Calculated properties

## loss of H⁻ from C2H2 on gas-phase electron attachment to leave neutral C2H, parent molecule: acetylene
ωB97M-V//ωB97X-D3(BJ) results
remark: not checked against measurements
thermochemical threshold at 0 K: 5.06 eV

## electron-impact fragmentation of AsClBr2 gas into the cation AsClBr⁺ and the atomic anion Br⁻
r²SCAN-D4//ωB97X-D3(BJ) results
remark: not checked against measurements
thermochemical threshold at 0 K: 7.81 eV

## gas-phase dissociative ionization e⁻ + ScCl2(OiPr) → ScCl(OiPr)⁺ + Cl + 2 e⁻
PBE0-D3(BJ)//ωB97X-D3(BJ) results
remark: not checked against measurements
thermochemical threshold at 0 K: 11.40 eV

## gas-phase dissociative ionization e⁻ + In(OMe)3 → In(OMe)2⁺ + OCH3 + 2 e⁻
B2GP-PLYP-D3(BJ)//ωB97X-D3(BJ) results
remark: not checked against measurements
thermochemical threshold at 0 K: 10.20 eV

## OH⁻ + LaO fragmentation channel in DEA to gaseous LaO(OH)
CCSD(T)//ωB97X-D3(BJ) results
remark: not checked against measurements
thermochemical threshold at 0 K: 2.87 eV

## gas-phase dissociative ionization e⁻ + NHiPr → (CH3)2CNH⁺ + H + 2 e⁻, parent molecule: isopropylaminyl radical
CCSD(T)//ωB97X-D3(BJ) results
remark: not checked against measurements
thermochemical threshold at 0 K: 10.11 eV

## gas-phase dissociative electron attachment e⁻ + SiBr(NMe2) → Si(NMe2)⁻ + Br
PBE0-D3(BJ)//ωB97X-D3(BJ) results
remark: not checked against measurements; a ground state's spin is unsure
thermochemical threshold at 0 K: 3.56 eV

## electron-impact fragmentation of CClI2 gas into the cation CClI⁺ and the atomic anion I⁻
ωB97M-V//ωB97X-D3(BJ) results
remark: not checked against measurements
thermochemical threshold at 0 K: 7.38 eV